r²SCAN+rVV10 predicts that pyridine adsorbed on a free monolayer of h-BN (undissociated, 0.74 molecules/nm²) has a shortest nonbonded distance from adsorbate N to surface B of 3.18 Å.